| compound | case | method | remark | reactive adsorption energy from the gas (negative if exothermic) [eV] |
|---|---|---|---|---|
| SiH4 adsorbed on bare monoclinic WO3(001) | coverage 0.92 per nm², reacted: split into SiH3 (on O) and H (on O), 1 Si-H bond opened | rev-vdW-DF2//r2SCAN+rVV10 | not checked against measurements; electrons probably enter the slab's conduction band, so it's sensitive to the cell and method; other products may be lower | -1.65 |
| N₂O on clean Cu(111) | coverage 1.14 per nm², reacted: split into N2 (on Cu) and O (on Cu), 1 N-O bond opened | r2SCAN+rVV10 | this method missed its lab check; other products may be lower | -2.55 |
| Me2AlCl on bare Mo(110) | coverage 0.89 per nm², reacted: split into AlC2H6 (on Mo) and Cl (on Mo), 1 Al-Cl bond opened | vdW-DF2 | the same calculation in r2SCAN+rVV10 missed its lab check; counts from the monomer, though the vapour can be largely dimers; other products may be lower | -1.46 |
| Hf(NMe2)4 adsorbed on hydroxylated bixbyite In2O3(111), with 3.4 bridging OH per nm² | coverage 0.56 per nm², reacted: HfC8H25N4 (with H from the surface, on In and O) | rev-vdW-DF2//r2SCAN+rVV10 | not checked against measurements; other products may be lower | -2.18 |
| SiH2(NHtBu)2 adsorbed on bare Ru(0001) | coverage 0.63 per nm², reacted: split into SiC8H21N2 (on Ru) and H (on Ru), 1 Si-H bond opened | vdW-DF2 | the same calculation in r2SCAN+rVV10 missed its lab check; other products may be lower | -2.22 |
| octafluorocyclobutane adsorbed on bare Si(100), with buckled dimers (p(2×2)) | coverage 0.85 per nm², reacted: split into C4F6 (unbound) and 2 × F (on Si), 2 C-F bonds opened | HSE06-D3//r2SCAN+rVV10 | the same calculation in r2SCAN+rVV10 missed its lab check; other products may be lower | -4.20 |
| PH₃ on clean Ni(111) | coverage 1.20 per nm², reacted: split into PH (on Ni) and 2 × H (on Ni), 2 P-H bonds opened | r2SCAN+rVV10 | this method missed its lab check; other products may be lower | -2.72 |
| ZnEt2 adsorbed on fluorinated β-Ga2O3(010), with 2.9 terminal F and 8.7 bridging F per nm² | coverage 0.73 per nm², reacted: split into ZnC2H5 (on F) and C2H5 (on Ga), 1 Zn-C bond opened | r2SCAN+rVV10 | not checked against measurements; the surface is metastable, as it has a lower form; other products may be lower | -2.75 |
| Si₂H₆ on clean Rh(111) | coverage 1.01 per nm², reacted: split into Si2H2 (on Rh) and 4 × H (on Rh), 4 Si-H bonds opened | RPBE | the same calculation in r2SCAN+rVV10 missed its lab check | -4.63 |
| SiMe3Cl adsorbed on bare bixbyite Y2O3(111) | coverage 0.52 per nm², reacted: split into SiC3H9 (on O and Y) and Cl (on Y), 1 Si-Cl bond opened | HSE06-D3//r2SCAN+rVV10 | not checked against measurements; other products may be lower | -3.94 |
| Si(OEt)4 adsorbed on bare anatase TiO2(101) | coverage 0.52 per nm², reacted: split into SiC6H15O3 (on O and Ti) and C2H5O (on Ti), 1 Si-O bond opened | r2SCAN+rVV10 | not checked against measurements; other products may be lower | -2.26 |
| CoCp(CO)2 adsorbed on dried amorphous SiO2, with strained, exposed Si and 1.4 free OH per nm² | coverage 0.69 per nm², reacted: its Co on 1 Si, 1 of its C on 1 O, inserted into a surface bond, and in the surface 1 Si-O bond opened | RPBE-D3//r2SCAN+rVV10 | the same calculation in r2SCAN+rVV10 missed its lab check; one small patch, and a learned potential made the glass; the surface is metastable, as it has a lower form; other products may be lower | -1.06 |